Compound	Space group	System	Theory	Remark	Result
CuKS3Ti(152) surface	Cmcm	-	r2SCAN	-	surface energy per unit area 0.4 J/m^2
Zr4C3N	Pm-3m	dilute Cu solute	r2SCAN	-	ΔH_sol(Cu) 1.92 eV; E_sol(Cu) at the solubility limit 2.00 eV; Cu impurity relaxation volume Ω_rel 9.2 Å^3; ΔH_sol(saturation) − ΔH_sol(elemental reference) 0.08 eV
Ni5O15Sb4(0001) surface	P-3	slab: large	the study of adsorption in HSE06+D4 (starting from r2SCAN's structures)	-	E_ads of OH (HSE06+D4) 1.35 eV
Cd3GeS6Sr	Cc	-	r2SCAN	-	shear modulus G 14 GPa; Young's modulus of elasticity 37 GPa
BaPbZr2S6	P21/m	-	r2SCAN+rVV10	-	ΔE_f -1.7 eV per atom
Bi3C4Ti7	Immm	-	r2SCAN+rVV10	the magnetic order is undecided	largest site-resolved magnetic moment 0.39 μ_B; magnetisation μ_0M 0.05 T; abs(P(E_F)) 8 %; min(E_non-FM) − E_FM -4.6 meV per magnetic atom
BaHf2Na6O20Ti6	R-3	-	r2SCAN+U	-	shear modulus G 34 GPa; Young's modulus of elasticity 89 GPa
Al4MoRe7	Cm	-	r2SCAN	-	rms Fermi velocity 4.95 10⁵ m/s; plasma frequency for light polarized along a 4.52 eV; ħω_p,b 4.43 eV; plasma frequency ω_p along c 4.10 eV